Simulation summary

formula & space group & case & theory & remark & surface energy [J/m2] \\
\hline
Hf$_{6}$CuZn$_{5}$ & Immm & (001) slab, 20.7 Å thick film & r2SCAN+SOC & doubtful: it includes the strain energy of another functional's geometry & 1.92 \\